Ti(NMe2)4 adsorbed on bare Ir(111) (undissociated, 0.98 molecules/nm²) was studied in rev-vdW-DF2, where its min. d(Ti–Ir), adsorbate Ti to surface Ir equals 2.76 Å.